Simulation summary

| compound | space group | case | functional | remark | top optical phonon [cm-1] |
|---|---|---|---|---|---|
| TiAuIn2 | P4/mmm, tetragonal | - | DFT (PBEsol) | without LO-TO splitting | 227 |
| ZrTe | P4/nmm, tetragonal | - | DFT (PBEsol) | without LO-TO splitting | 186 |
| Cd2SnO4 | Pbam, orthorhombic | shear strain of +3.6% between the [001] and [010] directions | DFT (PBEsol) | without LO-TO splitting | 588 |
| GaIn4As3P2 | R3m, rhombohedral | - | r2SCAN meta-GGA | without LO-TO splitting | 331 |
| SrSbH | R3m, rhombohedral | - | DFT (PBEsol) | without LO-TO splitting | 1636 |
| KNaAsH | P3m1 | on the lattice of KNaPH | DFT (PBEsol) | without LO-TO splitting | 1857 |
| Mg2Zn2SSe3 | P3m1, trigonal | -1% [11-20] uniaxial strain | r2SCAN meta-GGA | without LO-TO splitting | 374 |
| Ti6RhTe2 | P-62m, hexagonal | - | DFT (PBEsol) | without LO-TO splitting | 305 |
| CrPdNi4 | F-43m, cubic | lattice parameters set to WPdNi4 values | r2SCAN meta-GGA | without LO-TO splitting | 400 |
| NaLiBe2P2 | P-3m1, trigonal | lattice parameters set to NaLiBe2As2 values | DFT (PBEsol) | without LO-TO splitting | 572 |
| PdPtAgZn | I4/mmm, tetragonal | - | HSE06 hybrid DFT | without LO-TO splitting | 214 |
| HfTeH2 | R3m, rhombohedral | - | DFT (PBEsol) | without LO-TO splitting | 1297 |
| Rb2KI3 | P-3m1, trigonal | - | r2SCAN meta-GGA | without LO-TO splitting | 118 |
| CdBe5S4Te2 | P3m1, trigonal | - | r2SCAN meta-GGA | without LO-TO splitting | 627 |
| In4SiGe3P4 | Cm, monoclinic | - | DFT (PBEsol) | without LO-TO splitting | 363 |
| Si2Ge3C | Imm2 | +0.75% shear strain between [010] and [100] | MACE-MPA-0 (machine-learned potential) | without LO-TO splitting | 485 |
| Ni2CuZn5 | I4/mmm | - | DFT (PBEsol) | without LO-TO splitting | 264 |
| Nb4TaC2N3 | P-6m2, hexagonal | - | DFT (PBEsol) | without LO-TO splitting | 698 |
| Sr2CuZn | R3m, rhombohedral | +3.6% strain along the [11-20] axis, no transverse cell relaxation | PET-MAD-S 1.6 (machine-learned potential) | without LO-TO splitting | 155 |
| Ta5NbN6 | Imm2, orthorhombic | - | PET-MAD-S 1.6 (machine-learned potential) | without LO-TO splitting | 735 |
| AgTlSiSe4 | I-4, tetragonal | - | r2SCAN meta-GGA | without LO-TO splitting | 404 |
| Ca3PN3 | P4/mmm | on the lattice of Ca3BN3 | r2SCAN meta-GGA | without LO-TO splitting | 1106 |
| CaSnSe2 | R-3m, rhombohedral | - | BEEF-vdW | without LO-TO splitting | 187 |
| Nb4W | I4/m, tetragonal | biaxially strained by -0.75% in the (001) plane | r2SCAN meta-GGA | without LO-TO splitting | 224 |